DFT results

## bare copper(111), reaction [C4H9S]* + SiH(NMe2)3 → NMe2* + [C4H9S]SiH(NMe2)2 (SiH(NMe2)3 = tris(dimethylamino)silane) at a full inhibitor layer of butanethiol (bound by BuSH → C4H9S* + ½ H2; 6.1 per nm²), less one molecule per cell,, 1.48 nm² cell, gas at 10 Pa
transition-state theory on rev-vdW-DF2//r²SCAN+rVV10 results
remark: not checked against measurements; from a constrained structure, not a true saddle; the final products' energy is unknown; with estimated vibrations
log10(net TOF / s⁻¹) at 150 °C, without competing reactions: -40.5
log10(net TOF / s⁻¹) at 250 °C, without competing reactions: -33.2
log10(net TOF / s⁻¹) at 350 °C, without competing reactions: -28.2

## OH-terminated amorphous SiO2 (4.1 OH nm⁻²), reaction O-[C3H9Si]* + Mn(iPr-amd)2 → O-Mn(iPr-amd)* + [C3H9Si]iPr-amd (Mn(iPr-amd)2 = bis(N,N'-diisopropylacetamidinato)manganese) at a full inhibitor layer of (dimethylamino)trimethylsilane (bound by SiMe3(NMe2) + H* → SiC3H9* + C2H7N; 2.8 per nm²), 1.45 nm² cell, gas at 10 Pa
transition-state theory on optB88-vdW//r²SCAN+rVV10 results
remark: not checked against measurements; a higher saddle may lie on the way; an unconfirmed saddle; one patch of a glass that a learned potential made; the slab has a lower form; with estimated vibrations
log10(net TOF / s⁻¹) at 150 °C, without competing reactions: -34.7
log10(net TOF / s⁻¹) at 250 °C, without competing reactions: -29.4
log10(net TOF / s⁻¹) at 350 °C, without competing reactions: -25.7

## OH-terminated amorphous HfO2 (6.7 OH nm⁻²), reaction HfCl4 → HfCl3* + Cl* at a full inhibitor layer of CF3C2H4SH (bound by CF3C2H4SH + OH* → C3H4SF3* + H2O; 3.3 per nm²), 1.19 nm² cell, gas at 10 Pa
transition-state theory on r²SCAN+rVV10 results
remark: not checked against measurements; from a constrained structure, not a true saddle; one patch of a glass that a learned potential made; the product can fall back, so it assumes a further step that takes 1 s; the top may be a constrained point on the way into the layer; with estimated vibrations
log10(net TOF / s⁻¹) at 150 °C, without competing reactions: -7.6
log10(net TOF / s⁻¹) at 250 °C, without competing reactions: -8.2
log10(net TOF / s⁻¹) at 350 °C, without competing reactions: -9.0

## TiN (100), bare, reaction [C5H7O2]* + Mo(cht)(CO)3 → [C5H7O2]Mo(cht)(CO)2* + CO (Mo(cht)(CO)3 = tricarbonyl(cycloheptatriene)molybdenum) at a full inhibitor layer of acetylacetone (enol) (bound by Hacac → C5H7O2* + ½ H2; 3.4 per nm²), less one molecule per cell,, 1.78 nm² cell, gas at 10 Pa
transition-state theory on rev-vdW-DF2//r²SCAN+rVV10 results
remark: not checked against measurements; a spectator ligand has slipped on or left its metal; with estimated vibrations
log10(net TOF / s⁻¹) at 150 °C, without competing reactions: -20.2
log10(net TOF / s⁻¹) at 250 °C, without competing reactions: -17.0
log10(net TOF / s⁻¹) at 350 °C, without competing reactions: -14.8

## bare W(110), reaction Hf(MeCp)2Me2 → C14H19Hf* + H* (by C-H scission; Hf(MeCp)2Me2 = dimethylbis(methylcyclopentadienyl)hafnium) at a full inhibitor layer of aniline (bound by aniline → C6H6N* + ½ H2; 2.7 per nm²), less one molecule per cell,, 1.48 nm² cell, gas at 10 Pa
transition-state theory on r²SCAN+rVV10 results
remark: not checked against measurements; assumes that the H is carried off; with estimated vibrations
log10(net TOF / s⁻¹) at 150 °C, without competing reactions: 4.1
log10(net TOF / s⁻¹) at 250 °C, without competing reactions: 4.1
log10(net TOF / s⁻¹) at 350 °C, without competing reactions: 3.9

## bare ruthenium(0001), reaction Si(OH)(OtBu)3 → C12H27O4Si* + H* (by O-H scission; Si(OH)(OtBu)3 = tris(tert-butoxy)(hydroxy)silane) at a full inhibitor layer of aniline (bound by aniline → C6H6N* + ½ H2; 1.9 per nm²), less one molecule per cell,, 1.57 nm² cell, gas at 10 Pa
transition-state theory on optB88-vdW//r²SCAN+rVV10 results
remark: not checked against measurements; an unconfirmed saddle; assumes that the H is carried off; other bonds change too; with estimated vibrations
log10(net TOF / s⁻¹) at 150 °C, without competing reactions: 4.2
log10(net TOF / s⁻¹) at 250 °C, without competing reactions: 4.2
log10(net TOF / s⁻¹) at 350 °C, without competing reactions: 4.1

## Si(100) (2×1) reconstructed surface with every dimer atom capped by one Cl, reaction Ru(PhEt)(Et-chd) → Ru(PhEt)* + Et-chd (Ru(PhEt)(Et-chd) = (1-ethyl-1,4-cyclohexadiene)(ethylbenzene)ruthenium), 1.18 nm² cell, gas at 10 Pa
transition-state theory on optB88-vdW//r²SCAN+rVV10 results
remark: r2SCAN+rVV10 missed its lab check on sticking probabilities; a lower path may exist; a spin crossing wasn't calculated; an electron probably moves on adsorption; crowded by its periodic images
log10(net TOF / s⁻¹) at 150 °C, without competing reactions: -13.4
log10(net TOF / s⁻¹) at 250 °C, without competing reactions: -10.9
log10(net TOF / s⁻¹) at 350 °C, without competing reactions: -9.2
log10(net TOF / s⁻¹) at 450 °C, without competing reactions: -7.9